At the vdW-DF-cx level, neutral antisite germanium on the silicon sublattice in Hf₄GeSi [No. 97] (24-atom cell, from the pure elements) (remark: doubtful: it includes the strain energy of another functional's geometry) shows a formation energy E_f of 0.19 eV. At the DFT (r2SCAN) level, a neutral As vacancy in SrAg6As2 [P4/mmm] (36-atom cell, from the pure elements) shows a formation energy E_f of 0.77 eV. According to MS1, a neutral boron vacancy (site 3 of 5) in Ga₂B₅N₆As [No. 8] (42-atom cell, from the pure elements) (remark: doubtful: it includes the strain energy of another functional's geometry) has a formation energy E_f of 2.70 eV. According to hybrid DFT (HSE06), a neutral calcium vacancy in CaSc₂Pd₂ intermetallic [No. 127] (30-atom cell, from the pure elements) (remark: doubtful: it includes the strain energy of another functional's geometry) has a formation energy E_f of 0.93 eV. At the BLYP level, a neutral lead vacancy in barium lead chloride BaPbCl₄ [No. 123] (24-atom cell, from the pure elements) shows a formation energy E_f of 6.01 eV. At the hybrid DFT (HSE06) level, a neutral zirconium vacancy (next to 3 Ni, 6 Si and 5 Zr) in zirconium nickel silicide Zr₄NiSi₄ [No. 12] (27-atom cell, from the pure elements) (remark: doubtful: it includes the strain energy of another functional's geometry) shows a formation energy E_f of 4.27 eV. According to DFT (r2SCAN), a neutral palladium vacancy (12-fold site) in strontium palladium phosphide SrPd₃P [No. 12] (30-atom cell, from the pure elements) has a formation energy E_f of 1.36 eV. At the DFT (r2SCAN) level, the neutral scandium self-interstitial in scandium indium nitride ScInN₂ [No. 26] (32-atom cell, from the pure elements) shows a formation energy E_f of 1.93 eV. At the DFT (PBEsol) level, a neutral tantalum vacancy (11-fold site) in tantalum ruthenium boride TaRuB [No. 51] (36-atom cell, from the pure elements) shows a formation energy E_f of 3.84 eV. At the DFT (r2SCAN) level, a neutral zirconium vacancy in lanthanum zirconium germanide LaZrGe [No. 139] (30-atom cell, from the pure elements) shows a formation energy E_f of 1.33 eV. At the optPBE-vdW level, neutral antisite ytterbium on the zinc sublattice (site 1 of 3) in YbZn₁₁ intermetallic [No. 141] (24-atom cell, Yb-rich) (remark: doubtful: it includes the strain energy of another functional's geometry) shows a formation energy E_f of -0.10 eV. At the DFT (LDA) level, a neutral carbon vacancy in SnGe₂C [No. 187] (32-atom cell, from the pure elements) (remark: doubtful: it includes the strain energy of another functional's geometry) shows a formation energy E_f of -0.90 eV. According to DFT (PBEsol), a neutral hafnium vacancy in HfGe₃O₈ [No. 10] (48-atom cell, from the pure elements) (remark: doubtful) has a formation energy E_f of 15.26 eV. At the DFT (r2SCAN) level, a neutral sulfur vacancy (3-fold site) in cesium calcium cadmium sulfide Cs₂CaCd₂S₄ [No. 12] (36-atom cell, from the pure elements) shows a formation energy E_f of 2.75 eV. At the SCAN+rVV10 level, a neutral platinum vacancy (3-fold site) in calcium platinum silicide Ca₃Pt₄Si₂ [No. 12] (27-atom cell, from the pure elements) (remark: doubtful: it includes the strain energy of another functional's geometry) shows a formation energy E_f of 2.46 eV. According to r²SCAN+D3(BJ), neutral antisite tin on the indium sublattice in indium gallium tin oxide In₂Ga₂SnO₈ [No. 12] (39-atom cell, from the pure elements) has a formation energy E_f of 1.21 eV. At the DFT (r2SCAN) level, a neutral oxygen vacancy in barium ruthenium aluminum oxide Ba₂RuAlO₆ [No. 225] (30-atom cell, from the pure elements) (remark: not the ground state; doubtful: two programs disagree under PBEsol) shows a formation energy E_f of 3.75 eV. At the DFT (r2SCAN) level, a neutral platinum vacancy in Ca₂PtAl₃ intermetallic [No. 194] (36-atom cell, from the pure elements) shows a formation energy E_f of 4.40 eV. According to DFT (LDA), a neutral indium vacancy (site 5 of 6) in In₃PAs₂ [No. 8] (36-atom cell, from the pure elements) (remark: doubtful: it includes the strain energy of another functional's geometry) has a formation energy E_f of 3.74 eV. At the PET-OMat-S (machine-learned potential) level, a neutral selenium vacancy (site 2 of 5) in Ti₂Sn₂SSe₇ [No. 1] (36-atom cell, from the pure elements) (remark: doubtful: it includes the strain energy of another functional's geometry) shows a formation energy E_f of 0.10 eV. According to hybrid DFT (HSE06), a neutral Se-on-Pt antisite in a sheet of MnPt2Se6 (27-atom cell, from the pure elements) (remark: doubtful: it includes the strain energy of another functional's geometry) has a formation energy E_f of 2.40 eV. According to DFT (PBEsol), neutral antisite strontium on the lanthanum sublattice in strontium lanthanum germanide SrLaGe₄ [No. 119] (30-atom cell, from the pure elements) has a formation energy E_f of 0.61 eV. According to DFT (r2SCAN), a neutral tantalum vacancy in hafnium tantalum germanide Hf₃Ta₂Ge₃ [No. 193] (32-atom cell, from the pure elements) has a formation energy E_f of 1.54 eV. According to DFT (PBEsol), a neutral palladium vacancy (next to 4 Au, 5 Pd and 3 Zr) in ZrPd₆Au₂ intermetallic [No. 12] (36-atom cell, from the pure elements) has a formation energy E_f of 1.71 eV. At the rev-vdW-DF2 level, neutral antisite cadmium on the tin sublattice (site 2 of 2) in cadmium tin selenide CdSnSe₂ [No. 2] (24-atom cell, from the pure elements) (remark: doubtful: it includes the strain energy of another functional's geometry) shows a formation energy E_f of -0.20 eV. At the mBEEF level, neutral antisite magnesium on the indium sublattice (site 1 of 2) in Mg₇In₄Sn intermetallic [No. 164] (48-atom cell, from the pure elements) (remark: doubtful: it includes the strain energy of another functional's geometry) shows a formation energy E_f of 0.22 eV. According to SevenNet-l3i5 (machine-learned potential), a neutral In vacancy (site 4 of 5) in In5AlN6 [P3m1] (36-atom cell, from the pure elements) has a formation energy E_f of 6.29 eV. According to r²SCAN+SOC, a neutral Si-on-Ge antisite (site 6 of 7) in Sn8Ge7Si [P3m1] (48-atom cell, from the pure elements) (remark: doubtful: it includes the strain energy of another functional's geometry) has a formation energy E_f of 0.23 eV. According to DFT (PBEsol), a neutral Cu vacancy in CsSc3Cu2Te6 [C2/m] (36-atom cell, from the pure elements) has a formation energy E_f of 0.32 eV. At the r²SCAN+SOC level, a neutral Sr vacancy in SrZnBiH [P3m1] (36-atom cell, from the pure elements) (remark: doubtful: it includes the strain energy of another functional's geometry) shows a formation energy E_f of 3.68 eV. According to hybrid DFT (HSE06), a neutral tin vacancy (next to 3 Ge and 1 Sn) in tin germanide Sn₂Ge₅ [No. 2] (28-atom cell, Sn-rich) (remark: doubtful: it includes the strain energy of another functional's geometry) has a formation energy E_f of 2.55 eV. According to DFT (r2SCAN), a neutral selenium vacancy (site 1 of 4) in magnesium lead tin selenide Mg₂PbSnSe₄ [No. 25] (32-atom cell, from the pure elements) has a formation energy E_f of 3.15 eV.